Computed values

Within r2SCAN+rVV10, Mg2Si2As3P (space group C2) is found to have a total magnetic moment per atom of 0.0 μ_B/atom.